Computed values

Calculations on In5P2As3 in I-4m2 with PBEsol yield a compression modulus of 60 GPa.
Calculations on NbWPd2Si2 in P2_1/m with PBEsol yield a compression modulus of 216 GPa.
With PBEsol, we obtain for Ti4RuAg in P4/mmm a compression modulus of 147 GPa.
With PBEsol, we obtain for AgSn2Bi in Cmcm a compression modulus of 64 GPa.
With PBEsol, we obtain for FrK2F3 in P-3m1 a compression modulus of 29 GPa.
With PBEsol, we obtain for LaPdZnGa2 in I-4m2 a compression modulus of 96 GPa.
With PET-OMat-S (machine-learned potential), we obtain for Fe5CoRh2 in I4/mmm a compression modulus of 185 GPa.
Calculations on CaLaAgTe3 in Cmcm with PBEsol yield a compression modulus of 39 GPa.
With PBEsol, we obtain for SrNiSi in P2_13 a compression modulus of 76 GPa.
Calculations on HgZnCdSSe2 in P1 with r2SCAN yield a compression modulus of 58 GPa.
With SevenNet-0 (machine-learned potential), we obtain for ScPdAg in Cmcm a compression modulus of 109 GPa.
With PBEsol+D3(BJ), we obtain for MgCd3S4 in P-43m a compression modulus of 62 GPa.
Calculations on BeAg2SnTe2S2 in C2 with PET-OMat-S (machine-learned potential) yield a compression modulus of 43 GPa.
With PBEsol, we obtain for KRhTe2 in P-3m1 a compression modulus of 46 GPa.
With PBEsol, we obtain for Sc4TiSb5 in I4/mmm a compression modulus of 76 GPa.
With Stillinger-Weber (force field), we obtain for Cd3ZnTe2Se2 in C2 a compression modulus of 52 GPa.